compound & space group & case & method & result \\
\hline
3R-copper aluminum dioxide & - & +2% strain applied along the [1-100] axis & DFT-PBEsol & theoretical min. direct gap 2.471 eV \\
Pb6ZnSTe6 & R3m & - & hybrid DFT (HSE06) & theoretical energy gap 0.69 eV \\